Calculated properties

We ran DFT-r2SCAN on a neutral vacancy on the zirconium sublattice (V$_\text{Zr}$) in Ca$_{2}$Zr$_{7}$O$_{16}$ (space group No. 148) (18f site at (0.0, 0.37, 0.89), Zr-rich conditions) and found that its formation energy is 14.73 eV. When a neutral vacancy on the oxygen sublattice (v$_\text{O}$) in zircon-type LuVO$_{4}$ (in the oxygen-rich limit) is calculated with DFT-r2SCAN, the formation energy is 5.67 eV. We ran DFT-r2SCAN on a neutral vacancy on the nickel sublattice (V$_\text{Ni}$) in Fe$_{7}$Ni (space group No. 229) (in the nickel-rich limit) and found that its formation energy is 2.38 eV. When a neutral vacancy on the calcium sublattice (V$_\text{Ca}$) in Ca$_{5}$Pd$_{2}$ (space group No. 15) (8f site at (0.22, 0.08, 0.32), Ca-rich conditions) is calculated with DFT-r2SCAN, the formation energy is 1.51 eV. We ran DFT-r2SCAN on a neutral vacancy on the oxygen sublattice (V$_\text{O}$) in Gd$_{2}$GeO$_{5}$ (space group No. 14) (Wyckoff position 4e at (0.39, 0.7, 0.49), O-rich limit) and found that its formation energy is 3.42 eV. We ran DFT-r2SCAN on a neutral vacancy on the fluorine sublattice (V$_\text{F}$) in InF$_{3}$ (space group No. 167) (in the fluorine-rich limit) and found that its formation energy is 5.26 eV. We ran DFT-r2SCAN on a neutral vacancy on the mercury sublattice (V$_\text{Hg}$) in HgZn$_{2}$S$_{3}$ (space group No. 43) (in the mercury-rich limit) and found that its formation energy is 2.69 eV. We ran DFT-r2SCAN on a neutral vacancy on the cadmium sublattice (V$_\text{Cd}$) in Na$_{2}$SrCd$_{2}$ (space group No. 139) (in the cadmium-rich limit) and found that its formation energy is 0.54 eV. When a neutral vacancy on the selenium sublattice (V$_\text{Se}$) in ordered Cd$_{0.125}$Zn$_{0.875}$Se (space group No. 216) (Wyckoff position 16e at (0.87, 0.87, 0.87), Se-rich limit) is calculated with DFT-r2SCAN, the formation energy is 3.16 eV. When a neutral Se vacancy in Mo2Se3S (space group P-6m2) (site 2g at 0 0 0.31, Se-rich) is calculated with r²SCAN+rVV10, the formation energy is 2.89 eV. When a neutral vacancy on the germanium sublattice (V$_\text{Ge}$) in Ca$_{7}$Ge$_{2}$NbN$_{9}$ (space group No. 11) (Wyckoff position 2e at (0.54, 0.25, 0.72), Ge-rich limit) is calculated with DFT-r2SCAN, the formation energy is 3.52 eV. We ran DFT-r2SCAN on a neutral O vacancy in AlRuO4 (space group P21/c) (site 4e at 0.15 0.2 0.35, O-rich) and found that its formation energy is 2.52 eV. When a neutral vacancy on the copper sublattice (V$_\text{Cu}$) in Cu$_{2}$ZnIn$_{2}$S$_{5}$ (space group No. 8) (2a site (0.2, 0, 0.2), Cu-rich conditions) is calculated with DFT-r2SCAN, the formation energy is 0.32 eV. We ran DFT-r2SCAN on a neutral Sn vacancy in Ru2CrSn (space group Fm-3m) (Sn-rich) (remark: ends as Ru on Sn's site beside a vacancy of Ru) and found that its formation energy is 3.78 eV. When a neutral vacancy on the aluminum sublattice (V$_\text{Al}$) in Ti$_{2}$AlC (space group No. 166) (in the aluminum-rich limit) is calculated with DFT-r2SCAN, the formation energy is 2.24 eV. We ran DFT-r2SCAN on a neutral vacancy on the gold sublattice (V$_\text{Au}$) in Au$_{3}$Zn (R2) (Wyckoff position 8e at (0.25, 0.25, 0.25), Au-rich limit) and found that its formation energy is 0.30 eV. When a neutral C vacancy in Sc2(CN2)3 (space group R-3c) (C-rich) is calculated with DFT-r2SCAN, the formation energy is 3.30 eV. When a neutral vacancy on the vanadium sublattice (v$_\text{V}$) in α-MnMoO4-type CrVO$_{4}$ (Wyckoff 4i, x = 0.27, y = 0, z = 0.9, vanadium-rich growth) is calculated with r²SCAN+U, the formation energy is 10.39 eV. When a neutral vacancy on the selenium sublattice (V$_\text{Se}$) in Y$_{4}$MnOSe$_{6}$ (space group No. 186) (Wyckoff 6c, x = 0.13, y = 0.87, z = 0.06, selenium-rich) is calculated with DFT-r2SCAN, the formation energy is 3.72 eV. We ran DFT-r2SCAN on a neutral vacancy on the lanthanum sublattice (V$_\text{La}$) in LaCoGe$_{2}$ (space group No. 63) (in the lanthanum-rich limit) and found that its formation energy is 4.86 eV. We ran DFT-r2SCAN on a neutral vacancy on the silicon sublattice (V$_\text{Si}$) in YRuSi (space group No. 62) (in the silicon-rich limit) and found that its formation energy is 3.55 eV. We ran DFT-r2SCAN on a neutral vacancy on the scandium sublattice (V$_\text{Sc}$) in Zn$_{2}$Sc$_{2}$O$_{5}$ (space group No. 160) (3a site (0, 0, 0.41), Sc-rich conditions) and found that its formation energy is 11.97 eV. When a neutral vacancy on the gallium sublattice (V$_\text{Ga}$) in La$_{4}$ZnGa$_{3}$ (space group No. 139) (Wyckoff position 4e at (0, 0, 0.25), Ga-rich limit) is calculated with DFT-r2SCAN, the formation energy is 1.48 eV. We ran DFT-r2SCAN on a neutral Sn vacancy in Heusler Co2HfSn (space group Fm-3m) (Sn-rich) (remark: ends as Co on Sn's site beside a vacancy of Co) and found that its formation energy is 2.24 eV. When a neutral Pt vacancy in L12 Ni3Pt (space group Pm-3m) (Pt-rich) is calculated with DFT-r2SCAN, the formation energy is 1.99 eV. When a neutral vacancy on the indium sublattice (V$_\text{In}$) in thortveitite-type In$_{2}$Si$_{2}$O$_{7}$ (in the indium-rich limit) is calculated with DFT-r2SCAN, the formation energy is 10.68 eV. We ran DFT-r2SCAN on a neutral Mg vacancy in Bi2Mg4O9 (space group P-3c1) (site 4d at 1/3 2/3 0.31, Mg-rich) and found that its formation energy is 9.51 eV. We ran DFT-r2SCAN on a neutral Pd vacancy in ErPdSn (space group P-62m) (site 1a at 0 0 0, Pd-rich) and found that its formation energy is 2.06 eV. We ran DFT-r2SCAN on a neutral Ba vacancy in Ba2VN3 (space group Cmce) (site 8f at 0 0.06 0.15, Ba-rich) and found that its formation energy is 5.11 eV. We ran DFT-r2SCAN on a neutral vacancy on the sulfur sublattice (V$_\text{S}$) in Sr$_{2}$SnS$_{3}$F$_{2}$ (space group No. 62) (8d site (0.26, 0.63, -0.01), S-rich conditions) and found that its formation energy is 1.28 eV. When a neutral vacancy on the aluminum sublattice (V$_\text{Al}$) in Ba$_{3}$Al$_{2}$Ge$_{2}$ (space group No. 71) (in the aluminum-rich limit) is calculated with DFT-r2SCAN, the formation energy is 1.46 eV. We ran r²SCAN+rVV10 on a neutral Zr vacancy in ZrS3 (space group Cmcm) (Zr-rich) (remark: ends as S on Zr's site beside a vacancy of S) and found that its formation energy is 7.99 eV.